Zn on W's site in free-standing monolayer 2H-WSe2 by HSE06 (remark: such sites, shapes and spins missed their lab check) -> minimum Zn–Se distance for defect charge -1 2.60 angstrom, atomic charge of Zn by Bader partitioning, total charge -1 0.89 e, minimum Zn–Se distance for defect charge -2 2.58 angstrom, atomic charge of Zn by Bader partitioning, total charge -2 0.91 e
As2Se3 (space group C2/m), interstitial Zn atom (Zn_i) by HSE06 -> d_NN(Zn–Se) at q = +2 2.63 angstrom, d_NN(Zn–As) at q = 0 2.41 angstrom
wurtzite CdSe (space group P6_3mc), interstitial Zn atom (Zn_i) by DD-RSH-CAM (remark: the guest may have taken a host atom's site) -> d_NN(Zn–Se) at q = +2 2.41 angstrom
orthorhombic Sb2Se3 (space group Pnma), Zn substituting for Sb (Zn_Sb), 4c Wyckoff site, 6 Se neighbors, mean distance 2.95 Å by DD-RSH-CAM -> d_NN(Zn–Se) at q = +1 2.43 angstrom, Zn off-site displacement, q = +1 0.75 angstrom, d_NN(Zn–Se) at q = -1 2.50 angstrom, Zn off-site displacement, q = -1 0.82 angstrom